Computed values

formula; symmetry; system; experimental value; functional; theoretical band gap [eV]
RbFeSe2; C2/c; +1.6% biaxial strain in the (010) plane; -; HSE12s; 2.36
ZrRhPtIn; I-4m2, No. 119; -; -; HSE; 0.00
Rh2O3(II)-type Ga2O3; -; +1% [001] uniaxial strain; unstrained Ga2O3 (γ, defect spinel): band gap = 5.0 eV; HSE; 4.27
WC; P2_1/m, No. 11; -; WC (P-6m2): band gap = 0 eV (a metal, no gap); HSE; 0.00